Computed values

| compound | symmetry | system | method | electron work function [eV] | experiment |
|---|---|---|---|---|---|
| La₅Ge₃N (11-22) surface | P6₃/mcm | - | r2SCAN meta-GGA | 2.76 | - |
| SrLaC₄ (strontium lanthanum carbide) | I4₁/amd | (100) surface plane | r2SCAN meta-GGA | 2.28 | - |
| Ca₄YO₅ (calcium yttrium oxide) | I4/m | (310) surface plane | r2SCAN meta-GGA | 3.13 | - |
| Nb-W compound Nb₃W | Cmme | (001) surface plane | r2SCAN meta-GGA | 4.65 | - |
| Ba₂HgTaO₆ (barium mercury tantalum oxide) | Fm-3m | (110) surface plane | r2SCAN meta-GGA | 5.96 | - |
| YZr₅N₄ (yttrium zirconium nitride) | C2/m | (401) surface plane | r2SCAN meta-GGA | 3.42 | - |
| Sc-Tc-Ru compound Sc₂Tc₃Ru | P6₃/mmc | (11-22) surface plane | r2SCAN meta-GGA | 3.92 | - |
| Nb₃VB₈ (niobium vanadium boride) | P6/mmm | (10-14) surface plane | r2SCAN meta-GGA | 4.40 | - |
| PrOs₄Si₂ (praseodymium osmium silicide) | Cmmm | (010) surface plane | r2SCAN meta-GGA | 2.77 | - |
| Cr3Si4 | I4/mmm | (112) surface, no spin | r2SCAN meta-GGA | 4.23 | - |
| NbGaSi (niobium gallium silicide) | Fdd2 | (110) surface plane | r2SCAN meta-GGA | 4.40 | - |
| CaMnB4 | P4/mmm | (210) surface | r2SCAN meta-GGA | 2.85 | - |
| C40 TaGe₂ (0001) surface | - | - | r2SCAN meta-GGA | 4.43 | - |
| Au-Sn compound AuSn₂ | P-3m1 | (01-11) surface plane | r²SCAN+rVV10 | 4.39 | - |
| corundum-type V₂O₃ (01-12) surface | R-3c | - | r2SCAN meta-GGA | 3.88 | V2O3 (R-3c): work function 4.9 eV (average for clean surface) |
| NiZnAl4 | P4/mcc | (110) surface, no spin | r2SCAN meta-GGA | 4.69 | - |
| NdPdSb₂ (neodymium palladium antimonide) | P4/nmm | (001) surface plane | r2SCAN meta-GGA | 4.69 | - |
| Sc₆GeSe₅ (10-1) surface | C2/m | - | r2SCAN meta-GGA | 3.10 | - |
| Sr-La-Pt compound Sr₇LaPt₂ | C2/m | (11-1) surface plane | r2SCAN meta-GGA | 2.51 | - |
| MgAlB₄ (magnesium aluminum boride) | Cmmm | (001) surface plane | r2SCAN meta-GGA | 4.73 | - |
| Zr₆N₅ (zirconium nitride) | C2/m | (101) surface plane | r2SCAN meta-GGA | 2.56 | - |
| YSc₂Zr₂N₅ (yttrium scandium zirconium nitride) | C2/m | (201) surface plane | r2SCAN meta-GGA | 1.92 | - |
| IrTeSe (101) surface | Pnma | - | r²SCAN+rVV10 | 5.16 | - |
| ScHfB₄ (scandium hafnium boride) | P6/mmm | (10-14) surface plane | r2SCAN meta-GGA | 3.97 | - |